First-principles data

Task: estimate the TASK result for P_C–H complex near the SiO2/4H-SiC(11-20) interface (2.1 Å into the 4H-SiC from interface 1) (remark: one site in one model; includes a wider rearrangement of the stack; the same calculation in HSE06 missed its lab check).
Answer: thermodynamic transition level ε(+2/0) relative to the 4H-SiC valence band maximum 0.68 eV